Computed values

Q: What does r²SCAN give for tetragonal Ba2CaO2Cl2 (space group #139)?
A: The effective mass of electrons is 0.54 m_0.

Task: estimate the r²SCAN result for tetragonal Ta4Rh5In intermetallic (space group #123).
Answer: ħω_p (intraband, unscreened) 5.92 eV, lowest principal unscreened plasma frequency 5.41 eV, lowest plasmon excitation energy 14.23 eV, solar absorptance of an opaque sample 38 %, luminous transmittance of a 10 nm thick film 17 % and energy width ΔE of the hyperbolic window 0.00 eV

Task: estimate the r²SCAN result for orthorhombic NbWB2 (niobium tungsten boride) (space group #26).
Answer: plasma frequency ωp 5.68 eV, square root of the mean-square Fermi velocity 5.85 ×10⁵ m/s, resistivity–mean free path product (ρλ) 10.2 ×10⁻¹⁶ Ω m², lowest Drude plasma frequency 5.25 eV, max. plasma freq. 6.24 eV and ρ0λ along the best axis 9.04 ×10⁻¹⁶ Ω m²

Task: estimate the r²SCAN result for tetragonal WFeCo2 intermetallic (space group #123).
Answer: reflectance at a wavelength of 450 nm 61 %, reflectance at a wavelength of 550 nm 66 %, reflectance at a wavelength of 633 nm 66 % and reflectance at a wavelength of 650 nm 66 %

Task: estimate the r²SCAN result for Ca2Ni3RhGe4 (space group P-4m2).
Answer: shear modulus G 52.8 GPa, E 137 GPa, negative ratio of transverse to axial strain 0.30, mass density 6.59 g cm⁻³, bulk modulus B 113 GPa and universal elastic anisotropy (AU) 0.27

Q: What does r²SCAN+SOC give for cubic CrS2 (chromium sulfide) (space group #227)?
A: The μ₀M_spin is 0.45 T.

Task: estimate the HSE06 result for orthorhombic BaLu2CoO5 (barium lutetium cobalt oxide) (space group #62).
Answer: calculated band gap Eg 3.92 eV

Q: What does r²SCAN+rVV10 give for RbNiSnS3 (space group P21/m)?
A: The E_f is -0.75 eV per atom.